Computed values

Task: estimate the hybrid DFT (HSE06) result for a neutral Sn_Ge center (next to 1 Si and 3 Sn) in trigonal Si2GeSn (space group P3m1, no. 156) (36-atom cell, from the pure elements).
Answer: defect formation energy 0.6 eV

Task: estimate the DFT (LDA) result for a neutral V_Te center (next to 3 Mg and 1 Zn) in monoclinic MgZn4S3Te2 (space group Cm, no. 8) (30-atom cell, from the pure elements) (remark: doubtful: it includes the strain energy of another functional's geometry).
Answer: defect formation energy 1.9 eV

Task: estimate the DFT (LDA) result for a (101) slab of tetragonal V3Mo2Rh (space group P4/mmm, no. 123) (11.5 Å film) (remark: doubtful: it includes the strain energy of another functional's geometry).
Answer: surface energy per unit area 3.3 J m⁻²

Q: What does hybrid DFT (HSE06) give for the (001) surface of MgZnS2 (space group Pnma) (13.7 Å film)?
A: The calculated smallest valence-to-conduction band gap at the same k-point is 3.314 eV.

Task: estimate the hybrid DFT (HSE06) result for cubic RbKNaSb (space group F-43m, no. 216).
Answer: calculated maximum gap around the Fermi energy 1.359 eV and calculated HOMO-LUMO gap 1.359 eV

Q: What does vdW-DF-cx give for N substituting for O (site 1 of 2) in Ba2SrO3 (space group Fddd) (1 in 12)?
A: The net μ_spin per cell is 1 Bohr magnetons.

Q: What does DFT (r2SCAN) give for rhombohedral FeCo2Ni (space group R3m, no. 160) (remark: doubtful: it includes the strain energy of another functional's geometry)?
A: The ΔEf is 0.0 eV per atom.

Task: estimate the vdW-DF-C09 result for S substituting for P in BaPdP (space group P213) (1 in 16).
Answer: D(E) averaged from about 0.4 eV below to about 0.4 eV above EF 0.429 states/eV per atom

Q: What does SevenNet-l3i5 (machine-learned potential) give for the (010) surface of HfZr3Nb (space group P-1) (21.0 Å film)?
A: The surface energy per unit area is 1.0 J m⁻².

Task: estimate the DFT (r2SCAN) result for cubic Ti6PdIn (space group Pm-3, no. 200).
Answer: cell parameter a 5.134 Å

Task: estimate the hybrid DFT (HSE06) result for the (001) surface of MnNiP (space group P4/nmm) (11.6 Å film).
Answer: D(E) averaged from about 0.2 eV below to about 0.2 eV above EF 0.291 states/eV per atom, spin polarization around the Fermi energy 83.30 % and largest local magnetic moment (spin contribution) 4.280 Bohr magnetons

Q: What does HISS give for Cs2PdTe2 (space group Pbam)?
A: The electron effective mass is 0.59 m₀.

Task: estimate the r2SCAN+SOC result for a (100) slab of orthorhombic CuSn2 (space group Pnma, no. 62) (5.3 Å film) (remark: doubtful).
Answer: D(E) averaged from about 0.2 eV below to about 0.2 eV above EF 0.522 states/eV per atom

Task: estimate the DFT (PBEsol) result for a (11-20) slab of hexagonal Zr4SnC2Se (space group P-6m2, no. 187) (5.1 Å film).
Answer: D(E) averaged from about 0.2 eV below to about 0.2 eV above EF 0.590 states/eV per atom

Task: estimate the DFT (r2SCAN) result for a (11-20) slab of trigonal SrMgAu2Ge2 (space group P-3m1, no. 164) (6.6 Å film).
Answer: D(E) averaged from about 0.2 eV below to about 0.2 eV above EF 0.475 states/eV per atom

Q: What does DFT (r2SCAN) give for a W_Ir center in A15 Nb3Ir (1 in 8) (remark: doubtful)?
A: The ΔE_sub is 1.8 eV.

Task: estimate the r2SCAN+rVV10 result for Y substituting for Nb in D022 NbPd3 (space group I4/mmm) (1 in 9).
Answer: D(E) averaged from about 0.4 eV below to about 0.4 eV above EF 0.438 states/eV per atom

Task: estimate the DFT (PBEsol) result for a Sr_La center in trigonal LaPt2B (space group P3212, no. 153) (1 in 9).
Answer: ΔE_sub 0.6 eV

Task: estimate the DFT (r2SCAN) result for a neutral Ar interstitial in Ti8CN4 (space group R-3m) (26-atom cell).
Answer: D(E) averaged from about 0.4 eV below to about 0.4 eV above EF 0.531 states/eV per atom

Q: What does hybrid DFT (HSE06) give for monoclinic In4Al3P4As3 (space group Cm, no. 8)?
A: The calculated maximum gap around the Fermi energy is 1.586 eV and the calculated HOMO-LUMO gap is 1.586 eV.

Task: estimate the r2SCAN+rVV10 result for a 2D form of monoclinic MoTlOI4 (space group C2, no. 5) (2 layers) (remark: not the ground state).
Answer: cleaving energy 0.3 J m⁻²

Task: estimate the DFT (r2SCAN) result for the (001) surface of Mg2YPd (space group Cmcm) (16.5 Å film).
Answer: D(E) averaged from about 0.2 eV below to about 0.2 eV above EF 0.471 states/eV per atom

Q: What does DFT (r2SCAN) give for a neutral Zr vacancy in Zr2PtPd5 (space group Pbam) (32-atom cell)?
A: The average outward displacement of the defect's nearest neighbors is -0.014 Å and the maximum atomic displacement in the host lattice is 0.090 Å.

Q: What does r2SCAN+D3(BJ) give for MgSnAt4 (space group C2/m)?
A: The calculated Eg is 1.8 eV.

Q: What does HSEsol give for the (010) surface of BaCuBiSe3 (space group P21/m) (10.4 Å film)?
A: The IP is 4.8 eV.

Task: estimate the PET-OMat-S (machine-learned potential) result for a neutral N vacancy (2-fold site) in Cs2N3Br (space group P4/mbm) (24-atom cell, from the pure elements).
Answer: defect formation energy 0.4 eV

Task: estimate the DFT (r2SCAN) result for hexagonal CaBSi (space group P-6m2, no. 187).
Answer: volume 16 Å3/atom

Task: estimate the DFT (r2SCAN) result for monoclinic Sn3Si2GeN8 (space group Cm, no. 8) (remark: doubtful: two programs disagree under PBEsol).
Answer: ΔEf -0.1 eV per atom

Task: estimate the mBEEF result for hexagonal Ta4AlC3 (space group P63/mmc, no. 194).
Answer: D(E) averaged from about 0.4 eV below to about 0.4 eV above EF 0.300 states/eV per atom

Q: What does MACE-MPA-0 (machine-learned potential) give for Sr2MoWO8 (space group I-4m2)?
A: The isotropic aggregate VS is 2.110 km s⁻¹ and the Debye temperature from elastic constants is 271.4 K.

Task: estimate the DFT (PBEsol) result for a (110) slab of tetragonal TiW2CrN2 (space group P4mm, no. 99) (6.3 Å film).
Answer: work function φ 4.1 eV

Task: estimate the DFT (PBEsol) result for monoclinic Ag2Zn2TeO6 (space group C2/m, no. 12).
Answer: calculated Eg 0.6 eV